Relaxed structures from a DFT study of P on Ga's site in GaP (F-43m)

They can include metastable forms and reference structures, such as a clean host or a free molecule. Learned potentials proposed many of the starting structures, and made any amorphous part.

A periodic cell (Ga107P109, charge -1, net moment 1 μB), relaxed in HSE06:
216
Lattice="0 0 16.3558 0 16.3559 0 -16.3559 0 0" pbc="T T T"
Ga -5.442 0.001 -0.001
Ga -10.906 5.448 0.004
Ga -0.001 5.442 0
Ga -13.63 8.176 0
Ga -8.171 8.172 0.001
Ga -16.352 10.904 0.004
Ga -10.887 10.887 0.001
Ga -5.448 10.906 0.004
Ga -8.176 13.63 0
Ga -10.905 16.352 0.004
P -15.772 15.772 0.583
P -4.081 1.385 1.338
P -1.385 4.081 1.338
P -14.949 1.396 1.408
P -9.54 1.364 1.363
P -12.272 4.081 1.359
P -6.815 4.091 1.361
P -14.994 6.812 1.362
P -9.54 6.814 1.363
P -4.091 6.815 1.361
P -12.263 9.536 1.364
P -6.814 9.54 1.363
P -1.364 9.54 1.363
P -14.991 12.262 1.365
P -9.536 12.263 1.364
P -4.08 12.272 1.359
P -1.395 14.948 1.408
P -12.263 14.991 1.365
P -6.812 14.994 1.361
Ga -13.612 0.004 2.744
Ga -8.176 0 2.726
Ga -2.738 0.026 2.709
Ga -10.907 2.722 2.729
Ga -5.445 2.723 2.713
Ga -0.026 2.739 2.709
Ga -13.634 5.444 2.722
Ga -2.723 5.445 2.713
Ga -8.177 5.45 2.725
Ga -10.904 8.173 2.727
Ga -5.45 8.177 2.725
Ga 0 8.175 2.726
Ga -13.633 10.9 2.723
Ga -8.173 10.904 2.727
Ga -2.722 10.906 2.729
Ga -10.9 13.633 2.723
Ga -5.444 13.634 2.722
Ga -0.004 13.611 2.745
P -12.241 1.36 4.115
P -6.81 1.364 4.086
P -1.363 1.363 4.087
P -14.997 4.081 4.084
P -9.539 4.088 4.087
P -4.089 4.089 4.085
P -12.268 6.808 4.088
P -6.815 6.815 4.088
P -1.364 6.81 4.086
P -14.991 9.536 4.093
P -9.541 9.541 4.089
P -4.088 9.54 4.087
P -1.36 12.24 4.116
P -12.269 12.269 4.087
P -6.808 12.268 4.088
P -14.991 14.991 4.094
P -9.536 14.992 4.093
P -4.08 14.997 4.084
Ga -13.627 2.722 5.45
Ga -8.175 2.723 5.449
Ga -2.726 2.726 5.448
Ga -5.45 5.45 5.449
Ga -2.723 8.175 5.449
Ga -10.906 10.906 5.45
Ga -2.722 13.627 5.449
Ga -5.448 16.352 5.45
Ga -10.887 -0.001 5.469
Ga -16.352 5.449 5.45
Ga -10.904 5.448 5.452
Ga -13.629 8.173 5.452
Ga -8.178 8.178 5.451
Ga -5.448 10.904 5.452
Ga 0.001 10.887 5.469
Ga -13.633 13.633 5.456
Ga -8.173 13.629 5.452
Ga -16.352 16.352 5.451
P -14.993 1.364 6.816
P -9.53 1.364 6.826
P -4.089 1.364 6.814
P -12.268 4.088 6.816
P -6.815 4.09 6.813
P -1.364 4.089 6.814
P -14.993 6.814 6.816
P -9.542 6.815 6.814
P -4.09 6.815 6.813
P -12.267 9.541 6.815
P -6.815 9.542 6.814
P -1.364 9.53 6.826
P -14.991 12.263 6.82
P -9.541 12.267 6.815
P -4.088 12.268 6.816
P -12.263 14.992 6.82
P -6.814 14.993 6.816
P -1.364 14.993 6.816
Ga -13.63 0 8.18
Ga -8.171 -0.001 8.184
Ga -2.725 0.003 8.18
Ga -10.906 2.723 8.181
Ga -5.452 2.726 8.177
Ga -0.003 2.725 8.18
Ga -13.631 5.45 8.179
Ga -8.179 5.451 8.177
Ga -2.726 5.452 8.177
Ga -10.905 8.178 8.178
Ga -5.451 8.179 8.177
Ga 0.001 8.171 8.185
Ga -13.629 10.904 8.182
Ga -8.178 10.905 8.178
Ga -2.723 10.907 8.181
Ga -10.904 13.629 8.182
Ga -5.45 13.631 8.179
Ga 0 13.63 8.18
P -12.27 1.364 9.546
P -6.813 1.364 9.543
P -1.365 1.365 9.545
P -14.995 4.091 9.541
P -9.543 4.09 9.541
P -4.091 4.092 9.537
P -12.268 6.815 9.541
P -6.816 6.816 9.539
P -1.364 6.813 9.543
P -14.993 9.54 9.542
P -9.542 9.542 9.541
P -4.09 9.543 9.541
P -12.268 12.268 9.547
P -6.815 12.268 9.541
P -1.364 12.27 9.546
P -14.994 14.994 9.544
P -9.54 14.993 9.542
P -4.091 14.995 9.541
Ga -5.447 0.007 10.909
Ga -0.001 0 10.914
Ga -13.643 2.723 10.911
Ga -8.179 2.726 10.904
Ga -2.732 2.732 10.91
Ga -0.007 5.447 10.909
Ga -10.907 5.45 10.906
Ga -5.453 5.453 10.903
Ga -13.631 8.177 10.906
Ga -8.179 8.179 10.905
Ga -2.726 8.179 10.904
Ga -16.352 10.906 10.907
Ga -10.904 10.904 10.908
Ga -5.45 10.907 10.906
Ga -13.634 13.633 10.912
Ga -8.177 13.631 10.905
Ga -2.723 13.643 10.911
Ga -10.906 16.352 10.908
P -15.018 1.385 12.275
P -9.542 1.364 12.267
P -4.09 1.365 12.265
P -12.271 4.089 12.267
P -6.819 4.092 12.264
P -1.365 4.09 12.266
P -14.995 6.815 12.265
P -9.543 6.815 12.266
P -4.091 6.819 12.264
P -12.268 9.539 12.268
P -6.815 9.543 12.266
P -1.364 9.542 12.267
P -14.997 12.272 12.275
P -9.54 12.268 12.268
P -4.089 12.271 12.267
P -12.272 14.997 12.275
P -6.815 14.995 12.265
P -1.385 15.018 12.275
Ga -13.647 0.026 13.618
Ga -8.176 0.003 13.631
Ga -10.908 2.726 13.63
Ga -5.446 2.732 13.624
Ga -13.643 5.445 13.633
Ga -2.732 5.446 13.624
Ga -8.179 5.452 13.63
Ga -10.906 8.175 13.632
Ga -5.452 8.179 13.629
Ga -0.003 8.176 13.631
Ga -13.627 10.906 13.634
Ga -8.175 10.907 13.632
Ga -2.726 10.908 13.63
Ga -10.907 13.627 13.634
Ga -5.445 13.643 13.632
Ga -0.026 13.647 13.617
Ga -2.676 0.091 13.68
Ga -0.091 2.676 13.68
P -12.269 1.363 14.993
P -6.811 1.365 14.991
P -15.018 4.081 14.971
P -9.542 4.089 14.992
P -4.09 4.09 14.991
P -12.27 6.81 14.992
P -6.813 6.813 14.992
P -1.365 6.811 14.991
P -14.993 9.54 14.992
P -9.53 9.53 14.992
P -4.089 9.542 14.992
P -12.241 12.241 14.995
P -6.81 12.27 14.992
P -1.363 12.269 14.993
P -14.948 14.948 14.96
P -9.54 14.993 14.992
P -4.081 15.018 14.971
P -1.261 1.261 15.095
Ga -13.647 2.738 16.33
Ga -2.676 2.676 16.265
Ga -5.447 5.447 16.349
Ga -2.738 13.647 16.33
Ga -8.176 2.725 16.353
Ga -2.725 8.176 16.353
Ga -13.612 13.611 16.352

A periodic cell (Ga107P109), relaxed in HSE06:
216
Lattice="0 0 16.3558 0 16.3559 0 -16.3559 0 0" pbc="T T T"
Ga -5.464 0.01 0.01
Ga -8.183 2.727 0.001
Ga -2.768 2.768 0.008
Ga -10.92 5.437 0
Ga -5.47 5.47 0.008
Ga -0.009 5.464 0.01
Ga -8.182 8.182 0
Ga -2.727 8.183 0.001
Ga -16.354 10.911 -0.002
Ga -5.437 10.92 0
Ga -10.911 16.354 -0.002
P -0.705 0.705 0.708
P -14.965 12.276 1.328
P -12.276 14.965 1.328
P -15.047 1.364 1.363
P -9.544 1.36 1.36
P -4.106 1.371 1.37
P -12.3 4.059 1.357
P -6.824 4.094 1.365
P -1.371 4.106 1.37
P -14.992 6.82 1.363
P -9.551 6.809 1.359
P -4.094 6.824 1.365
P -12.265 9.542 1.358
P -1.36 9.544 1.36
P -6.809 9.551 1.359
P -9.542 12.265 1.358
P -4.059 12.3 1.357
P -6.82 14.992 1.363
P -1.364 15.047 1.363
Ga -8.183 0.001 2.727
Ga -10.912 2.719 2.719
Ga -5.467 2.733 2.733
Ga -13.634 5.454 2.725
Ga -8.187 5.454 2.728
Ga -2.733 5.467 2.733
Ga -10.906 8.179 2.723
Ga -5.454 8.187 2.728
Ga -0.001 8.183 2.727
Ga -13.63 10.911 2.713
Ga -8.179 10.906 2.723
Ga -2.719 10.912 2.719
Ga -16.295 13.635 2.701
Ga -10.911 13.63 2.713
Ga -5.454 13.634 2.725
Ga -13.635 16.295 2.701
Ga -2.77 0.009 2.769
Ga -0.009 2.77 2.769
P -12.3 1.358 4.059
P -6.824 1.365 4.094
P -1.371 1.371 4.106
P -14.989 4.119 4.118
P -9.553 4.086 4.086
P -4.092 4.092 4.092
P -12.268 6.815 4.084
P -6.817 6.817 4.088
P -1.365 6.824 4.094
P -14.992 9.549 4.082
P -9.54 9.54 4.085
P -4.086 9.553 4.086
P -12.266 12.266 4.084
P -6.815 12.268 4.084
P -1.358 12.3 4.059
P -14.995 14.995 4.104
P -9.549 14.992 4.082
P -4.119 14.989 4.118
Ga -10.92 0 5.437
Ga -13.633 8.18 5.447
Ga -10.903 10.903 5.447
Ga 0 10.92 5.437
Ga -8.18 13.633 5.447
Ga -5.47 0.007 5.47
Ga -0.01 0.01 5.464
Ga -13.635 2.726 5.454
Ga -8.187 2.728 5.454
Ga -2.733 2.733 5.467
Ga -10.909 5.452 5.452
Ga -5.454 5.454 5.454
Ga -0.007 5.47 5.47
Ga -8.179 8.179 5.451
Ga -2.728 8.187 5.454
Ga -5.452 10.909 5.452
Ga -13.622 13.622 5.456
Ga -2.726 13.635 5.454
P -14.992 1.363 6.82
P -9.551 1.36 6.809
P -4.094 1.365 6.824
P -12.268 4.084 6.815
P -6.817 4.088 6.817
P -1.365 4.094 6.824
P -14.991 6.823 6.823
P -9.541 6.813 6.813
P -4.088 6.817 6.817
P -12.265 9.538 6.809
P -6.813 9.541 6.813
P -1.36 9.551 6.809
P -14.993 12.267 6.814
P -9.538 12.265 6.809
P -4.084 12.268 6.815
P -12.267 14.993 6.814
P -6.823 14.991 6.823
P -1.363 14.992 6.82
Ga -8.182 0 8.183
Ga -2.727 0.001 8.183
Ga -10.906 2.723 8.179
Ga -5.454 2.728 8.187
Ga -0.001 2.727 8.183
Ga -13.633 5.447 8.18
Ga -8.179 5.451 8.179
Ga -2.728 5.454 8.187
Ga -10.903 8.175 8.175
Ga -5.451 8.179 8.179
Ga 0 8.182 8.183
Ga -13.628 10.899 8.173
Ga -8.175 10.903 8.175
Ga -2.723 10.906 8.179
Ga -16.352 13.631 8.183
Ga -10.899 13.628 8.173
Ga -5.447 13.633 8.18
Ga -13.631 16.352 8.183
P -12.264 1.359 9.541
P -1.36 1.36 9.544
P -14.992 4.082 9.549
P -9.54 4.085 9.54
P -12.265 6.809 9.538
P -6.813 6.813 9.541
P -14.991 9.54 9.54
P -9.537 9.537 9.537
P -4.085 9.54 9.54
P -12.26 12.26 9.53
P -6.809 12.265 9.538
P -1.359 12.264 9.541
P -14.989 14.989 9.546
P -9.54 14.991 9.54
P -4.082 14.992 9.549
P -6.809 1.36 9.551
P -4.086 4.086 9.553
P -1.36 6.809 9.551
Ga -5.436 0 10.92
Ga -13.629 2.713 10.91
Ga -8.179 2.723 10.906
Ga -2.718 2.719 10.913
Ga -10.903 5.448 10.903
Ga 0 5.436 10.92
Ga -5.452 5.452 10.909
Ga -13.628 8.173 10.899
Ga -8.175 8.175 10.903
Ga -2.723 8.179 10.906
Ga -16.347 10.906 10.906
Ga -10.899 10.899 10.899
Ga -5.448 10.903 10.903
Ga -13.618 13.618 10.902
Ga -8.173 13.628 10.899
Ga -2.713 13.629 10.91
Ga -10.906 16.347 10.906
Ga -16.354 16.354 10.911
P -14.964 1.328 12.275
P -9.541 1.359 12.264
P -4.058 1.357 12.301
P -12.266 4.084 12.266
P -6.815 4.085 12.268
P -1.357 4.058 12.301
P -14.993 6.814 12.267
P -9.538 6.81 12.265
P -4.085 6.815 12.268
P -12.261 9.531 12.26
P -6.81 9.538 12.265
P -1.359 9.541 12.264
P -14.982 12.26 12.259
P -9.531 12.261 12.26
P -4.084 12.266 12.266
P -12.26 14.982 12.259
P -6.814 14.993 12.267
P -1.328 14.964 12.275
Ga -16.293 2.7 13.636
Ga -10.91 2.713 13.629
Ga -5.454 2.725 13.635
Ga -8.18 5.448 13.633
Ga -13.622 5.456 13.622
Ga -2.725 5.454 13.635
Ga -16.352 8.183 13.63
Ga -10.899 8.174 13.628
Ga -5.448 8.18 13.633
Ga -13.618 10.903 13.618
Ga -8.174 10.899 13.628
Ga -2.713 10.91 13.629
Ga -10.903 13.618 13.618
Ga -5.456 13.622 13.622
Ga -2.7 16.293 13.636
Ga -8.183 16.352 13.63
Ga -16.251 13.671 13.671
Ga -13.671 16.251 13.671
P -12.275 1.328 14.964
P -6.82 1.363 14.992
P -1.359 1.359 15.048
P -14.994 4.104 14.995
P -9.549 4.083 14.992
P -4.118 4.118 14.989
P -12.267 6.814 14.993
P -6.823 6.823 14.992
P -1.363 6.82 14.992
P -14.989 9.546 14.989
P -9.54 9.54 14.991
P -4.083 9.549 14.992
P -12.26 12.26 14.982
P -6.814 12.267 14.993
P -1.328 12.275 14.964
P -9.546 14.989 14.989
P -4.104 14.994 14.995
P -15.093 15.093 15.09
Ga -13.634 2.7 16.294
Ga -10.907 10.907 16.347
Ga -2.7 13.634 16.294
Ga -13.672 13.672 16.25
Ga -13.631 8.183 16.352
Ga -8.183 13.631 16.352

A periodic cell (Ga107P109, charge +1, net moment 1 μB), relaxed in HSE06:
216
Lattice="0 0 16.3558 0 16.3559 0 -16.3559 0 0" pbc="T T T"
Ga -10.903 0.007 0.002
Ga -0.038 0.023 0.017
Ga -2.703 2.684 0.02
Ga -5.445 5.447 0.005
Ga -2.718 8.177 0.003
Ga -5.448 10.904 0
Ga -13.634 13.637 0.004
Ga -8.178 13.633 0
Ga -2.727 13.631 -0.001
P -12.232 4.105 1.347
P -14.977 6.848 1.348
P -9.534 1.364 1.36
P -4.09 1.355 1.375
P -15.003 1.479 1.374
P -6.812 4.089 1.363
P -1.245 4.063 1.388
P -9.529 6.823 1.36
P -4.054 6.783 1.367
P -6.802 9.535 1.365
P -1.361 9.547 1.36
P -12.259 9.552 1.36
P -14.993 12.271 1.364
P -9.546 12.278 1.365
P -4.088 12.269 1.364
P -12.295 15.026 1.365
P -6.813 14.992 1.364
P -1.37 14.997 1.376
Ga -8.175 -0.001 2.726
Ga -10.885 2.732 2.72
Ga -5.458 2.724 2.728
P -16.298 2.768 2.684
Ga -13.592 5.489 2.665
Ga -8.173 5.455 2.723
Ga -16.35 8.197 2.72
Ga -10.899 8.182 2.718
Ga -5.435 8.164 2.728
Ga -13.627 10.909 2.723
Ga -8.182 10.899 2.724
Ga -2.726 10.907 2.726
Ga -10.917 13.646 2.727
Ga -5.466 13.615 2.729
Ga -0.002 13.627 2.727
Ga -2.763 16.323 2.74
Ga -13.645 0.023 2.763
Ga -2.703 5.432 2.768
P -15.003 4.077 3.973
P -12.25 1.368 4.084
P -6.814 1.361 4.091
P -9.534 4.092 4.088
P -4.089 4.077 4.097
P -12.265 6.816 4.085
P -6.811 6.814 4.088
P -1.358 6.831 4.084
P -14.99 9.547 4.088
P -9.544 9.539 4.088
P -4.087 9.541 4.087
P -12.27 12.272 4.088
P -6.825 12.257 4.091
P -1.365 12.268 4.091
P -15.007 14.998 4.095
P -9.54 14.994 4.087
P -4.113 14.969 4.102
P -1.45 1.292 4.16
Ga -13.646 2.689 5.429
Ga -0.038 5.435 5.428
Ga -10.903 5.45 5.445
Ga -13.632 8.178 5.445
Ga -8.179 8.176 5.45
Ga -10.907 10.904 5.45
Ga -8.175 2.726 5.453
Ga -2.763 2.712 5.485
Ga -5.454 5.454 5.455
Ga -2.732 8.187 5.458
Ga -5.457 10.898 5.454
Ga 0 10.907 5.452
Ga -13.63 13.632 5.453
Ga -8.183 13.624 5.454
Ga -2.734 13.62 5.46
Ga -10.895 16.35 5.458
Ga -5.463 16.348 5.46
Ga -0.018 16.33 5.478
P -4.113 1.35 6.839
P -15.007 1.357 6.81
P -9.54 1.365 6.814
P -12.295 4.087 6.782
P -6.813 4.088 6.816
P -1.37 4.076 6.811
P -14.995 6.785 6.782
P -9.544 6.811 6.811
P -4.088 6.815 6.814
P -12.271 9.538 6.81
P -6.818 9.536 6.816
P -1.361 9.541 6.813
P -14.994 12.27 6.814
P -9.546 12.264 6.816
P -4.094 12.258 6.82
P -12.267 14.994 6.814
P -6.824 14.987 6.821
P -1.375 14.974 6.834
Ga -13.63 -0.001 8.176
Ga -10.917 2.725 8.162
Ga -5.466 2.723 8.192
Ga -0.002 2.725 8.181
Ga -13.634 5.448 8.171
Ga -8.178 5.452 8.175
Ga -2.727 5.453 8.177
Ga -10.903 8.179 8.173
Ga -5.454 8.176 8.18
Ga 0 8.164 8.161
Ga -13.63 10.904 8.174
Ga -8.179 10.903 8.178
Ga -2.727 10.898 8.183
Ga -10.906 13.628 8.18
Ga -5.456 13.626 8.182
Ga -0.002 13.618 8.189
Ga -2.733 16.348 8.188
Ga -8.183 16.354 8.184
P -12.27 1.364 9.535
P -1.365 1.361 9.539
P -14.993 4.088 9.537
P -9.546 4.087 9.53
P -4.088 4.088 9.539
P -12.269 6.813 9.53
P -6.814 6.812 9.541
P -1.361 6.813 9.536
P -14.995 9.536 9.529
P -9.542 9.54 9.539
P -4.089 9.536 9.544
P -12.271 12.267 9.541
P -6.818 12.264 9.544
P -1.365 12.258 9.549
P -14.994 14.994 9.538
P -9.546 14.992 9.544
P -6.825 1.361 9.551
P -4.094 14.987 9.55
Ga -10.907 0.002 10.904
Ga 0 0 10.9
Ga -13.627 2.729 10.899
Ga -8.182 2.728 10.909
Ga -2.726 2.726 10.9
Ga -16.353 5.455 10.898
Ga -10.898 5.456 10.893
Ga -5.448 5.452 10.904
Ga -13.626 8.184 10.893
Ga -8.175 8.18 10.901
Ga -2.723 8.175 10.905
Ga -16.353 10.9 10.908
Ga -10.902 10.907 10.901
Ga -5.452 10.902 10.905
Ga -13.63 13.634 10.904
Ga -8.179 13.63 10.905
Ga -2.727 13.624 10.909
Ga -5.457 16.354 10.909
P -14.99 1.364 12.261
P -9.544 1.364 12.269
P -4.087 1.365 12.266
P -12.259 4.092 12.256
P -6.802 4.087 12.272
P -1.362 4.092 12.261
P -14.99 6.822 12.256
P -9.536 6.815 12.262
P -4.083 6.811 12.271
P -12.266 9.546 12.262
P -6.813 9.54 12.268
P -1.361 9.537 12.271
P -14.995 12.279 12.272
P -9.542 12.269 12.268
P -4.089 12.263 12.272
P -12.271 14.998 12.27
P -6.818 14.992 12.272
P -1.361 14.995 12.266
Ga -13.632 0.007 13.63
Ga -8.179 0.002 13.631
Ga -16.35 2.732 13.611
Ga -10.899 2.734 13.625
Ga -5.435 2.724 13.644
Ga -2.718 5.449 13.631
Ga -13.61 5.472 13.603
Ga -8.166 5.456 13.624
Ga -16.347 8.179 13.629
Ga -10.894 8.187 13.62
Ga -5.446 8.178 13.629
Ga -13.626 10.915 13.624
Ga -8.175 10.907 13.628
Ga -2.723 10.903 13.632
Ga -10.903 13.635 13.629
Ga -5.454 13.628 13.632
Ga 0 13.646 13.643
Ga -2.732 16.349 13.621
P -12.265 1.367 14.992
P -6.811 1.364 14.994
P -1.358 1.368 14.977
P -14.977 4.104 14.96
P -9.529 4.092 14.985
P -4.054 4.085 15.024
P -12.257 6.825 14.983
P -6.803 6.813 14.995
P -1.357 6.811 14.997
P -9.536 9.546 14.992
P -4.083 9.537 14.997
P -14.99 9.552 14.985
P -12.269 12.278 14.995
P -6.814 12.267 14.996
P -1.361 12.272 14.995
P -14.995 15.026 15.023
P -9.544 14.997 14.996
P -4.088 14.994 14.993
Ga -13.592 2.787 16.319
Ga -16.294 5.481 16.327
Ga -10.876 5.472 16.336
Ga -13.61 8.204 16.336
Ga -8.173 2.729 16.352
Ga -8.166 8.184 16.352
Ga -16.353 10.909 16.353
Ga -10.898 10.914 16.352
Ga -5.454 16.353 16.354

A periodic cell (Ga107P109, charge +2), relaxed in HSE06:
216
Lattice="0 0 16.3558 0 16.3559 0 -16.3559 0 0" pbc="T T T"
Ga -10.882 -0.001 0
Ga -5.474 0 0
P -0.001 0.001 -0.001
Ga -8.178 2.729 0
Ga -5.443 5.443 0.004
Ga 0 5.474 0
Ga -13.627 8.178 0
Ga -8.178 8.178 0.001
Ga -2.729 8.178 0
Ga -10.913 10.913 0.005
Ga 0.001 10.882 0
Ga -8.178 13.627 0
Ga -2.733 2.733 0.057
Ga -13.623 13.623 0.059
P -15.062 1.292 1.294
P -1.292 15.062 1.294
P -9.537 1.364 1.364
P -4.11 1.365 1.364
P -12.292 4.064 1.364
P -6.817 4.09 1.362
P -1.365 4.11 1.364
P -14.992 6.819 1.364
P -9.548 6.808 1.36
P -4.09 6.817 1.362
P -12.265 9.538 1.362
P -6.808 9.548 1.36
P -1.364 9.537 1.364
P -14.99 12.245 1.366
P -9.538 12.265 1.362
P -4.064 12.292 1.364
P -12.245 14.99 1.366
P -6.819 14.992 1.364
Ga -8.178 0 2.729
Ga -2.732 0.058 2.732
Ga -10.902 2.722 2.722
Ga -5.468 2.74 2.74
Ga -0.058 2.732 2.732
Ga -13.633 5.453 2.723
Ga -8.181 5.454 2.727
Ga -2.74 5.468 2.74
Ga -10.901 8.174 2.727
Ga -5.454 8.181 2.727
Ga 0 8.178 2.729
Ga -13.615 10.887 2.741
Ga -8.174 10.901 2.727
Ga -2.722 10.902 2.722
Ga -16.297 13.623 2.733
Ga -10.887 13.615 2.741
Ga -5.453 13.633 2.723
Ga -13.623 16.297 2.733
P -12.292 1.364 4.064
P -6.817 1.362 4.09
P -1.365 1.365 4.11
P -14.992 4.064 4.064
P -9.545 4.086 4.086
P -4.092 4.092 4.092
P -12.27 6.81 4.086
P -6.816 6.816 4.088
P -1.362 6.817 4.09
P -14.993 9.538 4.091
P -9.539 9.539 4.088
P -4.086 9.545 4.086
P -12.263 12.263 4.093
P -6.81 12.27 4.086
P -1.364 12.292 4.064
P -14.99 14.99 4.111
P -9.538 14.993 4.091
P -4.064 14.992 4.064
Ga -5.442 0.004 5.442
Ga -0.004 5.442 5.442
Ga -16.351 10.913 5.443
Ga -10.913 16.351 5.443
Ga 0 -0.001 5.474
Ga -13.633 2.722 5.454
Ga -8.181 2.726 5.454
Ga -2.74 2.74 5.468
Ga -10.904 5.452 5.452
Ga -5.457 5.457 5.457
Ga -13.629 8.174 5.455
Ga -8.178 8.178 5.454
Ga -2.726 8.181 5.454
Ga -10.898 10.898 5.458
Ga -5.452 10.904 5.452
Ga -13.615 13.615 5.469
Ga -8.174 13.629 5.455
Ga -2.722 13.633 5.454
P -14.991 1.364 6.819
P -9.548 1.36 6.808
P -4.09 1.362 6.816
P -12.27 4.086 6.811
P -6.817 4.088 6.816
P -1.362 4.09 6.816
P -14.996 6.807 6.808
P -9.542 6.814 6.814
P -4.088 6.816 6.816
P -12.268 9.539 6.816
P -6.814 9.542 6.814
P -1.36 9.548 6.808
P -14.993 12.265 6.817
P -9.539 12.268 6.816
P -4.086 12.27 6.811
P -12.265 14.993 6.817
P -6.808 14.995 6.808
P -1.364 14.991 6.819
Ga -13.627 0 8.178
Ga -8.178 -0.001 8.178
Ga -2.729 0 8.178
Ga -10.902 2.726 8.175
Ga -5.455 2.727 8.18
Ga 0 2.729 8.177
Ga -13.629 5.454 8.175
Ga -8.178 5.453 8.178
Ga -2.727 5.455 8.18
Ga -10.902 8.178 8.178
Ga -5.453 8.178 8.178
Ga 0.001 8.178 8.178
Ga -13.629 10.901 8.181
Ga -8.178 10.902 8.178
Ga -2.726 10.902 8.175
Ga -10.901 13.629 8.181
Ga -5.454 13.629 8.175
Ga 0 13.627 8.178
P -12.266 1.362 9.539
P -6.808 1.361 9.547
P -1.365 1.365 9.536
P -14.994 4.09 9.539
P -9.54 4.088 9.539
P -4.087 4.087 9.544
P -12.268 6.816 9.54
P -6.815 6.815 9.541
P -1.361 6.808 9.547
P -14.996 9.548 9.548
P -9.542 9.542 9.542
P -4.088 9.54 9.539
P -12.27 12.27 9.546
P -6.816 12.268 9.54
P -1.362 12.266 9.539
P -14.992 14.992 9.537
P -9.548 14.995 9.548
P -4.09 14.994 9.539
Ga -10.914 0.004 10.913
Ga 0 0 10.882
Ga -13.616 2.74 10.888
Ga -8.176 2.727 10.901
Ga -2.723 2.723 10.901
Ga -16.351 5.443 10.913
Ga -10.899 5.457 10.898
Ga -5.453 5.452 10.903
Ga -13.629 8.181 10.902
Ga -8.178 8.178 10.902
Ga -2.727 8.175 10.901
Ga -10.904 10.904 10.904
Ga -5.457 10.899 10.898
Ga -0.004 10.914 10.913
Ga -13.633 13.633 10.903
Ga -8.181 13.629 10.901
Ga -2.74 13.616 10.888
Ga -5.443 16.351 10.913
P -14.992 1.365 12.246
P -1.365 14.992 12.246
P -9.539 1.362 12.265
P -4.065 1.365 12.29
P -12.264 4.092 12.263
P -6.812 4.087 12.269
P -1.365 4.065 12.29
P -14.994 6.817 12.265
P -9.54 6.816 12.268
P -4.087 6.812 12.269
P -12.27 9.545 12.27
P -6.817 9.54 12.268
P -1.362 9.539 12.265
P -14.992 12.292 12.292
P -9.545 12.27 12.27
P -4.092 12.264 12.263
P -12.292 14.992 12.292
P -6.817 14.994 12.265
Ga -8.178 0 13.627
Ga -13.624 0.058 13.624
Ga -16.299 2.733 13.623
Ga -10.888 2.74 13.616
Ga -5.455 2.723 13.632
Ga -13.616 5.468 13.616
Ga -8.176 5.455 13.629
Ga -2.723 5.455 13.632
Ga -10.902 8.181 13.629
Ga -5.455 8.176 13.629
Ga 0 8.178 13.626
Ga -13.633 10.902 13.633
Ga -8.181 10.902 13.629
Ga -2.74 10.888 13.616
Ga -10.902 13.633 13.633
Ga -5.468 13.616 13.616
Ga -0.058 13.624 13.624
Ga -2.733 16.299 13.623
P -12.246 1.365 14.991
P -6.819 1.365 14.991
P -14.992 4.11 14.991
P -9.539 4.09 14.994
P -4.065 4.065 14.991
P -12.266 6.817 14.994
P -6.808 6.808 14.995
P -1.365 6.819 14.991
P -14.991 9.537 14.992
P -9.548 9.548 14.995
P -4.09 9.539 14.994
P -1.365 12.246 14.991
P -12.291 12.291 14.992
P -6.817 12.266 14.994
P -9.537 14.991 14.992
P -4.11 14.992 14.991
P -1.294 1.294 15.062
P -15.062 15.062 15.064
Ga -13.624 2.732 16.297
Ga -2.732 13.624 16.297
Ga -10.914 5.442 16.352
Ga -5.442 10.914 16.352
